Task: estimate the r2SCAN ΔSCF on r2SCAN+rVV10 geometries result for a C atom (bonded to 2 H, N and C) of intact adsorbed HNEtMe on a-HfO2 with OH coverage of 6.7 nm⁻² (adsorbate coverage of 0.84 per nm²) (remark: not checked against measurements; one small patch, and a learned potential made the glass).
Answer: core-level C 1s binding-energy shift (relative to C bonded to 2 H, N and C in gaseous HNEtMe) -0.65 eV, initial-state part of the C 1s shift (relative to C bonded to 2 H, N and C in gaseous HNEtMe) 0.55 eV and final-state (screening) part of the C 1s shift (relative to C bonded to 2 H, N and C in gaseous HNEtMe) -1.20 eV

Task: estimate the HSE06 ΔSCF on r2SCAN+rVV10 geometries result for a C atom (in C6H17N3Zr; bonded to 2 H and N) of the adsorbed product of the step O-Zr(NMe2)3* + H → O-Zr(NMe2)2(NMeCH2)* + H2 (earlier: Zr(NMe2)4 binds at O-H and loses NMe2 as HNMe2) on α-cristobalite SiO2(101) with 4.9 single silanols per nm² (coverage 0.61 per nm²) (remark: not checked against measurements; the product may have lower forms; about the mean of a spin-split line).
Answer: C 1s core-level binding-energy shift relative to C bonded to 3 H and N in gaseous Zr(NMe2)4, averaged over 8 such atoms -1.37 eV